{"formula": "ZrSiO4", "sg": "I41/amd", "case": "interstitial Ru", "xc": "r2SCAN with HSE06 band edges", "remark": "a lower state may be missing", "lowest charge state that is stable [e]": -2}
{"formula": "orthorhombic silicon carbodiimide nitride", "sg": "Aea2, no. 41", "case": "Si-site Re (Re_Si)", "xc": "r2SCAN with HSE06 band edges", "remark": "the carriers may be the host's own; a charge may not be stable", "lowest charge state that is stable [e]": -3}
{"formula": "GaAlSb2", "sg": "P-4m2", "case": "interstitial N, an ordered alloy", "xc": "r2SCAN+rVV10 with HSE06 band edges", "remark": "a lower state may be missing", "lowest charge state that is stable [e]": -1}
{"formula": "stibnite antimony sulfide", "sg": "Pnma, no. 62", "case": "Sb-site vanadium, on the 4c site with 5 S neighbours at a mean 2.70 Å", "xc": "r2SCAN+rVV10 with HSE06 band edges", "remark": "a charge may not be stable; a further charge may be stable; this method missed its lab check", "lowest charge state that is stable [e]": -4}
{"formula": "CuAu-ordered Ga₀.₅Al₀.₅As", "case": "As-site Se (Se_As), an ordered alloy", "xc": "DD-RSH-CAM", "remark": "this method missed its lab check", "lowest charge state that is stable [e]": 0.00}
{"formula": "cubic ordered Mg₀.₁₂₅Zn₀.₈₇₅Se", "sg": "F4̄3m, no. 216", "case": "As in an interstitial position (Asᵢ), an ordered alloy", "xc": "r2SCAN with HSE06 band edges", "remark": "a lower state may be missing; a further charge may be stable", "lowest charge state that is stable [e]": -1}
{"formula": "rutile GeO2", "sg": "P42/mnm", "case": "interstitial Au", "xc": "r2SCAN with HSE06 band edges", "remark": "a lower state may be missing", "lowest charge state that is stable [e]": 0.00}
{"formula": "ordered AlSb0.5As0.5", "sg": "#115", "case": "Bi replacing Al, ordered alloy", "xc": "r2SCAN+rVV10 with HSE06 band edges", "remark": "a further charge may be stable", "lowest charge state that is stable [e]": 0.00}
{"formula": "galena (lead(II) sulfide)", "sg": "Fm3̄m, no. 225", "case": "Ni in an interstitial position (Niᵢ)", "xc": "HSE06 hybrid DFT", "remark": "a lower state may be missing; a further charge may be stable; this method missed its lab check", "lowest charge state that is stable [e]": 0.00}
{"formula": "sphalerite-type cadmium telluride", "case": "Cd-site C (C_Cd)", "xc": "r2SCAN+rVV10 with HSE06 band edges", "lowest charge state that is stable [e]": 0.00}
{"formula": "orthorhombic germanium selenide", "case": "Ge-site Cd (Cd_Ge)", "xc": "r2SCAN+rVV10 with HSE06 band edges", "remark": "a charge may not be stable", "lowest charge state that is stable [e]": -2}
{"formula": "zinc blende ZnS", "sg": "F4̄3m, no. 216", "case": "Zn-site C (C_Zn)", "xc": "r2SCAN with HSE06 band edges", "remark": "a charge may not be stable", "lowest charge state that is stable [e]": -2}
{"formula": "PbZrO3", "sg": "Pbam", "case": "interstitial Co", "xc": "r2SCAN with HSE06 band edges", "remark": "a lower state may be missing; a charge may not be stable; a further charge may be stable", "lowest charge state that is stable [e]": -3}
{"formula": "monoclinic arsenic selenide", "sg": "P2₁/c, no. 14", "case": "Se-site Bi (Bi_Se), on the 4e site with 2 As neighbours at a mean 2.45 Å", "xc": "HSE06 hybrid DFT", "remark": "a further charge may be stable; not checked against measurements", "lowest charge state that is stable [e]": -1}
{"formula": "cubic ordered Mg₀.₇₅Cd₀.₂₅Te", "sg": "P4̄3m, no. 215", "case": "Cd-site Ru (Ru_Cd), an ordered alloy", "xc": "HSE06 hybrid DFT", "lowest charge state that is stable [e]": -1}
{"formula": "triclinic ordered GeSe₀.₇₅S₀.₂₅", "sg": "P1̄, no. 2", "case": "Ge-site Mo (Mo_Ge), an ordered alloy, on the 2i site with 1 S + 2 Se neighbours at a mean 2.53 Å", "xc": "r2SCAN+rVV10 with HSE06 band edges", "remark": "a charge may not be stable", "lowest charge state that is stable [e]": -2}